{"compound": "one Al atom on suspended single-layer 1H-MoS2 with two vertically aligned S vacancies, one per face", "system": "as adsorbed", "method": "r2SCAN+rVV10", "remark": "this method missed its lab check", "distance from the sheet's mid-plane [Å]": 2.08}
{"compound": "N migration at W(110) (toward the bulk)", "system": "1.8 N/nm², most stable site at depth ≤ 2.15 Å → most stable site at 2.15–4.3 Å depth", "method": "r2SCAN+rVV10 on rescaled rev-vdW-DF2 geometries", "overall barrier (without zero-point energy) [eV]": 1.91}
{"compound": "amorphous HfO2 with 6.7 OH groups/nm²", "system": "N atom (bonded to 2 C and Zr; accepting an H bond from O) of intact adsorbed Zr(NMe2)4, adsorbed at an areal density of 0.84/nm²", "method": "r2SCAN on r2SCAN+rVV10 geometries", "remark": "one small patch, and a learned potential made the glass; at best metastable, as a reacted form is lower; a bond of the surface opens", "Bader charge of N (ground state) [e]": -1.31, "Bader charge of N (with the core hole, counting its charge) [e]": -1.21, "adsorbate's gain of Bader electrons with the core hole (which overstates the charge transfer)": 0.13}
{"compound": "bond cleavage in gaseous CF2Cl⁻ yielding CFCl⁻ and a neutral F atom", "method": "ωB97M-V//ωB97X-D3(BJ)", "remark": "not checked against measurements", "dissociation energy at 0 K [eV]": 5.01}
{"compound": "gaseous SnI2⁻", "system": "doublet, anion of: tin diiodide", "method": "ωB97X-D3(BJ)", "harmonic wavenumber (mode 1 of 3 in ascending order) [cm-1]": 50, "harmonic wavenumber (mode 2 of 3 in ascending order) [cm-1]": 166, "harmonic wavenumber (mode 3 of 3 in ascending order) [cm-1]": 175}
{"compound": "AlN (wurtzite), Sc content 8.33% of cation sites", "system": "(0001)-oriented film at -1% biaxial strain, single Al44Sc4N48 special quasirandom structure, monodomain", "method": "LDA", "remark": "not checked against measurements", "piezoelectric constant d33,f of a clamped film (along its normal) [pm/V]": 4.82}
{"compound": "gas-phase dissociation ScHEt2 → ScEt2 + H", "method": "B2GP-PLYP-D3(BJ)//ωB97X-D3(BJ)", "remark": "not checked against measurements", "bond dissociation energy at 0 K [eV]": 3.19}
{"compound": "clean Co(0001)", "system": "band of the umbrella of CH3 bonded to C (one mode per cell) at the reacting site after the step EtSH → SEt* + H* (EtSH dissociates at a bond to H), slab model with a cell area of 0.8 nm²", "method": "rev-vdW-DF2", "remark": "not checked against measurements; the product may have lower forms", "infrared intensity (per cell, field normal to the surface) [km/mol]": 0.2}